- fluorinated monoclinic HfO2(001), with 7.6 bridging F per nm², surface Hf atom (bonded to 4 O and 2 F, and to N of the adsorbate; 1.0 Å below the adsorbate-free surface's top heavy atom) beside intact adsorbed HNMe2, coverage 0.95 per nm²: HSE06 ΔSCF on r2SCAN+rVV10 geometries (remark: its lab check passed, but had no case like this; one of several forms of this termination; the surface is metastable, as it has a lower form; less sure for a transition metal in a compound) XPS chemical shift of Hf 4f7/2 from the substrate component -0.02 eV